Q: What does r²SCAN give for Sc$_2$NiPdBi$_2$ in Pm, monoclinic?
A: The E$_{hull}$ is 9 meV/atom, the crystal binding energy relative to isolated atoms is 4.36 eV per atom, the theoretical density is 8.75 g cm⁻³ and the formation enthalpy with spin-orbit coupling is -0.754 eV per atom.

Task: estimate the r²SCAN result for CaNb$_6$Sn$_6$ in P6/mmm, hexagonal.
Answer: Bader partial charge averaged over Ca sites 1.32 e, Bader partial charge averaged over Nb sites 0.50 e and Bader partial charge averaged over Sn sites -0.72 e

Q: What does r2SCAN+U+rVV10 give for TlPuTiCl$_6$ in C2/c, monoclinic?
A: The electron effective mass for density of states calculations is 14 m_0, the N$_C$ (300 K) is 1.4e+21 per cm³, the energy separation to the next conduction band of the same spin is 0.00 eV, the absolute energy difference between the majority- and minority-spin conduction band edges is 1.68 eV, the effective mass (holes) is 24 m_0 and the hole density-of-states effective mass is 12 m_0.

Task: estimate the r2SCAN+rVV10 result for CsRbIn2Cl4 in P2/m.
Answer: energy separation between the two highest valence bands 0.43 eV